Simulation summary

| Crystal | Case | Method | Remark | Electric quadrupole coupling constant C_Q of the O-17 nucleus [MHz] | Electric-field-gradient (EFG) asymmetry η |
|---|---|---|---|---|---|
| amorphous InGaZnO4 | O atom (bonded to 2 In, 1 Ga and 1 Zn; 3.20 Å from the defect) at an O vacancy (charge +2; the missing O was bonded to 1 Ga and 3 Zn; nearest metals Zn at 2.1 Å, Zn at 2.6 Å, Zn at 2.7 Å, Ga at 2.9 Å and In at 3.5 Å) | r²SCAN | such values missed their lab check; a learned potential made the glass | 2.53 | 0.64 |